Calculated properties

[rigid-ion Morse (force field)] Ti2SnGeO8 (#2) (remark: doubtful: the cell and its end members may not have kept one structure): ΔE_mix vs. C2/m Sn3GeO8 and C2/m Ti3GeO8 = 2.060 meV per atom